DFT results

Calculations on RhPd2In3 [P4/mmm] with r²SCAN yield an elastic tensor component C11 of 166 GPa and an elastic tensor component C12 of 132 GPa.

Calculations on Sc2AgS [Cmcm] with r²SCAN yield an elastic tensor component C66 of 19.8 GPa.